Simulation summary

With ωB97M-V/SMD//B3LYP-D4, we obtain for the aqueous cleavage of the Si-Si bond of SiH3-SiH3 (a cluster model of silicon) by F⁻ with NH4⁺ (associative route in 1 M pre-associated etchant with 3 extra explicit solvent waters) (remark: this method missed its lab check) an electronic energy change on forming the reactant complex from the isolated reactants of -19.3 kJ mol⁻¹, a ΔE‡_el (separated reactants → TS1, Si-F bond formation) of 7.9 kJ mol⁻¹, a relative electronic energy of the first intermediate (adduct, separated reactants = 0) of -1.3 kJ mol⁻¹, an electronic energy change from the isolated reactants to the second intermediate (bond cleaved, center bearing a new group) of 34.9 kJ mol⁻¹, an electronic energy of the third intermediate relative to the separated reactants (with the bond broken and a new group on the center) of 33.5 kJ/mol and an electronic energy of the fourth saddle point (hydrogen transfer) measured from the separated-reactant limit of 45.1 kJ mol⁻¹.
With ωB97M-V/SMD//B3LYP-D4, we obtain for Si–Si bond cleavage by water in the presence of aqueous F⁻ in the Si model cluster Si(SiH3)F2-SiH3 (plus 3 explicit H2O, etchant conc. 1 M, proceeding associatively) (remark: this method missed its lab check) an electronic energy change on forming the reactant complex from the isolated reactants of -41.8 kJ mol⁻¹, a ΔE_elec of TS1 (Si–O formation, 2 H transfers) vs. separated reactants of -14.8 kJ mol⁻¹, a relative electronic energy of the first intermediate (adduct, separated reactants = 0) of -58.2 kJ mol⁻¹, an Eel(TS2, Si–Si breaking) − Eel(separated reactants) of -2.7 kJ mol⁻¹, an electronic energy change from the isolated reactants to the second intermediate (bond cleaved, center bearing a new group) of -8.5 kJ mol⁻¹ and a TS3 electronic energy (H transfer, vs. free reactants) of 0.2 kJ mol⁻¹.
Calculations on the aqueous cleavage of the Si-C bond of Si(CH2SiH3)(OH)2-CH2SiH3 (a cluster model of SiC or SiCO) by water (helped by H2PO4⁻) (3 additional explicit water molecules, 1 M etchant, dissociative pathway) with ωB97M-V/SMD//B3LYP-D4 (remark: this method missed its lab check) yield an electronic energy change on forming the reactant complex from the isolated reactants of -48.4 kJ mol⁻¹, an electronic energy of the first transition state relative to the separated reactants (Si-C breaks and 2 H transfers) of 102.3 kJ/mol, an electronic energy of the intermediate relative to the separated reactants (with the bond broken and nothing in its place) of 62.6 kJ/mol and a ΔE_elec of the product complex vs. separated reactants of -124.7 kJ mol⁻¹.
Calculations on the Si–N bond-breaking reaction between HF and Si(NHSiH3)(NH2)2-NHSiH3 (silicon nitride in the cluster approximation) under aqueous conditions (plus 3 explicit H2O, etchant conc. 1 M, proceeding associatively) with ωB97M-V/SMD//B3LYP-D4 (remark: this method missed its lab check) yield an electronic energy change on forming the reactant complex from the isolated reactants of -55.2 kJ mol⁻¹, a ΔE‡_el (separated reactants → TS1, Si-F bond formation) of -55.3 kJ mol⁻¹, a relative electronic energy of the first intermediate (adduct, separated reactants = 0) of -118.8 kJ mol⁻¹, a relative electronic energy of TS2 (2 H transfers, separated reactants as zero) of -43.8 kJ mol⁻¹, an electronic energy of the second intermediate (adduct) relative to the isolated reactants of -49.5 kJ mol⁻¹ and a TS3 electronic energy (H transfer, vs. free reactants) of -47.1 kJ mol⁻¹.